Q: What does HSE06 on r2SCAN geometries give for an O atom (bonded to 1 In and 2 Ga; 3.26 Å from the defect) at interstitial H (charge -1; as a hydroxyl; nearest metals Ga at 2.4 Å, Zn at 2.5 Å, Zn at 2.5 Å, In at 2.6 Å and In at 3.1 Å) in low-density amorphous structure of InGaZnO4 at 5.24 grams per cubic centimetre (remark: such values missed their lab check; a learned potential made the glass; metals trap two of the electrons, and in HSE06 such forms are almost never as stable as charge +1; includes a lasting rearrangement of the glass)?
A: The quadrupole coupling C_Q of ¹⁷O is 5.68 MHz.